Calculated properties

formula	case	functional	remark	result
amorphous InGaZnO4 (a-InGaZnO4)	O atom (of a hydroxyl; neighbours In at 2.23 Å (which has 5 O), In at 2.28 Å (6 O), In at 2.52 Å (6 O); H at 0.974 Å; 0.97 Å from the defect) at interstitial H (charge +1; as a hydroxyl; nearest metals In at 2.4 Å, In at 2.6 Å, Ga at 2.9 Å, In at 3.0 Å and Ga at 3.1 Å), 1 eV broadening, energy scale calibrated to ZnO's measured peak	LAK with a full core hole on r²SCAN geometries	such values missed their lab check; a learned potential made the glass	leading-edge position of the O K-edge XAS at σ_abs = 0.25 Mb 533.45 eV; O K-edge XAS centroid (528–548 eV) 539.00 eV; O K-edge XAS peak position (1st of 2 peaks) 535.6 eV; energy of the 2nd of 2 peaks in the O K-edge XANES 540.6 eV
amorphous In-Ga-Zn-O (In:Ga:Zn = 3:1:2)	O atom (neighbours Ga at 1.95 Å (which has 5 O), In at 2.06 Å (5 O), In at 2.10 Å (6 O)), defect-free, quenched sample 1, 1 eV broadening, energy scale calibrated to ZnO's measured peak	r²SCAN with half a core hole	such values missed their lab check; a learned potential made the glass	leading-edge position of the O K-edge XAS at σ_abs = 0.25 Mb 531.56 eV; O K-edge XAS centroid (528–548 eV) 538.53 eV; O K-edge XAS peak position (1st of 3 peaks) 534.7 eV; energy of the 2nd of 3 peaks in the O K-edge XANES 540.1 eV; O K-edge XAS peak energy E_peak (3rd of 3) 544.5 eV